Computed values

With r²SCAN, we obtain for CrB-type CaSi (Cmcm) a density of 2.39 g/cm³, an energy above competing phases of -63 meV/atom, a cohesive energy of 3.99 eV/atom and a states at Fermi level of 0.37 per eV per atom. Measurements on it find a density of 2.39 g/cm³ (orthorhombic, 298 K).
Calculations on Na2ZnH2Te (Pmmn) with r²SCAN+rVV10 yield a density of 3.46 g/cm³, an energy above competing phases of 22 meV/atom and a cohesive energy of 2.39 eV/atom.
Calculations on ZrTa2C (Cmmm) with r²SCAN yield a density of 11.87 g/cm³, an energy above competing phases of 67 meV/atom, a cohesive energy of 7.78 eV/atom and a states at Fermi level of 0.55 per eV per atom.
With r²SCAN+rVV10, we obtain for orthorhombic Cs$_{7}$SbTe$_{2}$ (Cmc2$_{1}$) a density of 3.95 g/cm³, an energy above competing phases of 99 meV/atom and a cohesive energy of 2.21 eV/atom.
Calculations on monoclinic Ti$_{4}$WO$_{11}$ (P2$_{1}$/m) with r²SCAN+rVV10 yield a density of 4.96 g/cm³, an energy above competing phases of 35 meV/atom and a cohesive energy of 6.80 eV/atom.
With r²SCAN, we obtain for cubic Hf (P4$_{1}$32) a density of 13.17 g/cm³, an energy above competing phases of 146 meV/atom, a cohesive energy of 6.22 eV/atom and a states at Fermi level of 0.88 per eV per atom. Measurements on Hf (P63/mmc) find a cohesive energy of 612.7 kJ/mol, or 6.35 eV per atom. Measurements on Hf (hcp, P63/mmc) find a density of 13.31 g/cm³.
With r²SCAN, we obtain for tetragonal LaMg$_{8}$ (I4/mmm) a density of 2.49 g/cm³, an energy above competing phases of 64 meV/atom, a cohesive energy of 1.99 eV/atom and a states at Fermi level of 0.30 per eV per atom.
With r²SCAN, we obtain for orthorhombic RhSn$_{4}$ (Ccce) (without spin polarization) a density of 8.26 g/cm³, a cohesive energy of 3.90 eV/atom and a states at Fermi level of 0.395 per eV per atom.